{"compound": "Zn4OS3", "space_group": "P-43m", "method": "r2SCAN + spin-orbit coupling", "undoped carriers of each sign (900 K) [per cm³]": 4.8e+15}
{"compound": "Hf2ZrPt4Sb4", "space_group": "I-42m", "method": "r2SCAN + spin-orbit coupling", "remark": "The undoped crystal's own electrons and holes change the coefficient by 10 μV/K or more up to 10¹⁸ per cm³ at 900 K, and the second set's often at heavier doping and lower temperature too. Those values hang on the gap, and on giving electrons and holes the same relaxation time. HSE06 gives these bands a gap of 1.33 eV", "undoped carriers of each sign (600 K) [per cm³]": 1.7e+15, "undoped carriers of each sign (900 K) [per cm³]": 1.7e+17}
{"compound": "Ca4Ni3C5", "space_group": "C2/m", "method": "r2SCAN + spin-orbit coupling", "remark": "The undoped crystal's own electrons and holes change the coefficient by 10 μV/K or more up to 10²¹ per cm³ at 300 K, up to 10²¹ at 600 K and up to 10²¹ at 900 K, and the second set's often at heavier doping and lower temperature too. Those values, of which some even have their sign reversed, hang on the overlap, and on giving electrons and holes the same relaxation time. r2SCAN can close a real gap. HSE06 gives these bands no gap", "undoped carriers of each sign (300 K) [per cm³]": 9.2e+20, "undoped carriers of each sign (600 K) [per cm³]": 9.8e+20, "undoped carriers of each sign (900 K) [per cm³]": 1.1e+21}
{"compound": "Be2SnSiP4", "space_group": "I-4", "method": "HSE06 + spin-orbit coupling", "undoped carriers of each sign (900 K) [per cm³]": 2.3e+15}
{"compound": "Zn5Te4Se", "space_group": "P3m1", "method": "r2SCAN + spin-orbit coupling", "remark": "The undoped crystal's own electrons and holes change the coefficient by 10 μV/K or more up to 10¹⁸ per cm³ at 900 K, and the second set's often at heavier doping and lower temperature too. Those values hang on the gap, and on giving electrons and holes the same relaxation time. r2SCAN usually makes a gap too narrow. HSE06 gives these bands a gap of 1.22 eV", "undoped carriers of each sign (600 K) [per cm³]": 5.7e+15, "undoped carriers of each sign (900 K) [per cm³]": 1.4e+17}
{"compound": "SrCuSb", "space_group": "P63/mmc", "method": "r2SCAN + spin-orbit coupling", "remark": "The undoped crystal's own electrons and holes change the coefficient by 10 μV/K or more up to 10¹⁹ per cm³ at 300 K, up to 10¹⁹ at 600 K and up to 10²⁰ at 900 K, and the second set's often at heavier doping and lower temperature too. Those values hang on the overlap, and on giving electrons and holes the same relaxation time. r2SCAN can close a real gap. HSE06 gives these bands a gap of 0.23 eV", "undoped carriers of each sign (300 K) [per cm³]": 1.5e+19, "undoped carriers of each sign (600 K) [per cm³]": 3.7e+19, "undoped carriers of each sign (900 K) [per cm³]": 7.4e+19}
{"compound": "CdBeTe2", "space_group": "Cm", "method": "r2SCAN + spin-orbit coupling", "undoped carriers of each sign (900 K) [per cm³]": 3.2e+14}
{"compound": "Ca2InN", "space_group": "Cmcm", "method": "r2SCAN + spin-orbit coupling", "remark": "The undoped crystal's own electrons and holes change the coefficient by 10 μV/K or more up to 10²¹ per cm³ at 300 K, up to 10²¹ at 600 K and up to 10²¹ at 900 K, and the second set's often at heavier doping and lower temperature too. Those values hang on the overlap, and on giving electrons and holes the same relaxation time. r2SCAN can close a real gap. HSE06 gives these bands no gap", "undoped carriers of each sign (300 K) [per cm³]": 1.2e+21, "undoped carriers of each sign (600 K) [per cm³]": 1.2e+21, "undoped carriers of each sign (900 K) [per cm³]": 1.3e+21}
{"compound": "Ag3PSe4", "space_group": "I-42m", "method": "r2SCAN + spin-orbit coupling", "remark": "The undoped crystal's own electrons and holes change the coefficient by 10 μV/K or more up to 10¹⁸ per cm³ at 600 K and up to 10¹⁹ at 900 K, and the second set's often at heavier doping and lower temperature too. Those values, of which some even have their sign reversed, hang on the gap, and on giving electrons and holes the same relaxation time. r2SCAN usually makes a gap too narrow. HSE06 gives these bands a gap of 1.29 eV", "undoped carriers of each sign (600 K) [per cm³]": 7.4e+16, "undoped carriers of each sign (900 K) [per cm³]": 1.3e+18}
{"compound": "NbO2", "space_group": "P21/c", "method": "HSE06 + spin-orbit coupling", "undoped carriers of each sign (600 K) [per cm³]": 2.8e+15, "undoped carriers of each sign (900 K) [per cm³]": 2.7e+17}
{"compound": "Zr3Ni2Pd2Sb4", "space_group": "Pm", "method": "HSE06 + spin-orbit coupling", "undoped carriers of each sign (300 K) [per cm³]": 4.7e+20, "undoped carriers of each sign (600 K) [per cm³]": 5.5e+20, "undoped carriers of each sign (900 K) [per cm³]": 6.7e+20}
{"compound": "Zr2Ru3Sb2", "space_group": "R3m", "method": "r2SCAN + spin-orbit coupling", "remark": "The undoped crystal's own electrons and holes change the coefficient by 10 μV/K or more up to 10¹⁸ per cm³ at 600 K and up to 10¹⁹ at 900 K, and the second set's often at heavier doping and lower temperature too. Those values hang on the gap, and on giving electrons and holes the same relaxation time. HSE06 gives these bands a gap of 1.15 eV", "undoped carriers of each sign (600 K) [per cm³]": 3e+17, "undoped carriers of each sign (900 K) [per cm³]": 6.3e+18}
{"compound": "Ba3Sn2", "space_group": "P43212", "method": "HSE06 + spin-orbit coupling", "undoped carriers of each sign (600 K) [per cm³]": 4.1e+17, "undoped carriers of each sign (900 K) [per cm³]": 8.3e+18}
{"compound": "Ag2MgSnTe4", "space_group": "I-4", "method": "r2SCAN + spin-orbit coupling", "remark": "The undoped crystal's own electrons and holes change the coefficient by 10 μV/K or more up to 10¹⁸ per cm³ at 600 K and up to 10¹⁹ at 900 K, and the second set's often at heavier doping and lower temperature too. Those values, of which some even have their sign reversed, hang on the gap, and on giving electrons and holes the same relaxation time. r2SCAN usually makes a gap too narrow. HSE06 gives these bands a gap of 0.89 eV", "undoped carriers of each sign (300 K) [per cm³]": 2.2e+14, "undoped carriers of each sign (600 K) [per cm³]": 1.6e+17, "undoped carriers of each sign (900 K) [per cm³]": 2.3e+18}
{"compound": "CaPtP", "space_group": "Pmc21", "method": "HSE06 + spin-orbit coupling", "undoped carriers of each sign (300 K) [per cm³]": 1.5e+19, "undoped carriers of each sign (600 K) [per cm³]": 3.8e+19, "undoped carriers of each sign (900 K) [per cm³]": 7e+19}
{"compound": "CuInTeS", "space_group": "R3m", "method": "r2SCAN + spin-orbit coupling", "remark": "The undoped crystal's own electrons and holes change the coefficient by 10 μV/K or more up to 10²¹ per cm³ at 300 K, up to 10²¹ at 600 K and up to 10²¹ at 900 K, and the second set's often at heavier doping and lower temperature too. Those values, of which some even have their sign reversed, hang on the overlap, and on giving electrons and holes the same relaxation time. r2SCAN can close a real gap. HSE06 gives these bands no gap", "undoped carriers of each sign (300 K) [per cm³]": 3.6e+20, "undoped carriers of each sign (600 K) [per cm³]": 4.3e+20, "undoped carriers of each sign (900 K) [per cm³]": 5.4e+20}
{"compound": "As2Se2S", "space_group": "R-3m", "method": "r2SCAN + spin-orbit coupling", "remark": "The undoped crystal's own electrons and holes change the coefficient by 10 μV/K or more up to 10¹⁸ per cm³ at 600 K and up to 10¹⁹ at 900 K, and the second set's often at heavier doping and lower temperature too. Those values hang on the gap, and on giving electrons and holes the same relaxation time. r2SCAN usually makes a gap too narrow. HSE06 gives these bands a gap of 0.80 eV", "undoped carriers of each sign (300 K) [per cm³]": 1.1e+14, "undoped carriers of each sign (600 K) [per cm³]": 1.4e+17, "undoped carriers of each sign (900 K) [per cm³]": 2.5e+18}
{"compound": "plattnerite (PbO2)", "method": "HSE06 + spin-orbit coupling", "undoped carriers of each sign (300 K) [per cm³]": 3.4e+18, "undoped carriers of each sign (600 K) [per cm³]": 1.5e+19, "undoped carriers of each sign (900 K) [per cm³]": 3.3e+19}
{"compound": "CsCl-type CsAu", "space_group": "Pm-3m", "method": "r2SCAN + spin-orbit coupling", "undoped carriers of each sign (900 K) [per cm³]": 8.8e+15}
{"compound": "BaCu2SnSe4", "space_group": "Ama2", "method": "r2SCAN + spin-orbit coupling", "remark": "The undoped crystal's own electrons and holes change the coefficient by 10 μV/K or more up to 10¹⁹ per cm³ at 900 K, and the second set's often at heavier doping and lower temperature too. Those values, of which some even have their sign reversed, hang on the gap, and on giving electrons and holes the same relaxation time. r2SCAN usually makes a gap too narrow. HSE06 gives these bands a gap of 1.50 eV", "undoped carriers of each sign (600 K) [per cm³]": 3e+16, "undoped carriers of each sign (900 K) [per cm³]": 1.1e+18}
{"compound": "TmH3", "space_group": "P-3c1", "method": "HSE06", "undoped carriers of each sign (300 K) [per cm³]": 5.6e+17, "undoped carriers of each sign (600 K) [per cm³]": 4.6e+18, "undoped carriers of each sign (900 K) [per cm³]": 1.2e+19}
{"compound": "Cu4SiP8", "space_group": "I41/a", "method": "r2SCAN + spin-orbit coupling", "remark": "The undoped crystal's own electrons and holes change the coefficient by 10 μV/K or more up to 10¹⁸ per cm³ at 900 K, and the second set's often at heavier doping and lower temperature too. Those values hang on the gap, and on giving electrons and holes the same relaxation time. r2SCAN usually makes a gap too narrow. HSE06 gives these bands a gap of 1.91 eV", "undoped carriers of each sign (900 K) [per cm³]": 6.4e+16}
{"compound": "chalcopyrite AgGaS2", "method": "r2SCAN + spin-orbit coupling", "undoped carriers of each sign (900 K) [per cm³]": 3.5e+15}
{"compound": "ZrSe2S", "space_group": "P21/m", "method": "HSE06 + spin-orbit coupling", "undoped carriers of each sign (600 K) [per cm³]": 1.1e+15, "undoped carriers of each sign (900 K) [per cm³]": 1.2e+17}